According to HSE06, a neutral S vacancy (site 1 of 2) in a sheet of Ga4TeSeS2 (32-atom cell) has a computed width of the largest electronic gap close to EF of 1.520 eV and a computed HOMO-LUMO energy gap ΔEHL of 1.520 eV.

According to PET-OMat-S+D3(BJ) (machine-learned potential), a (010) slab of Sn2MgO3 [P2_1/m] (4.0 Å slab) has a surface energy of 0.76 J m-2.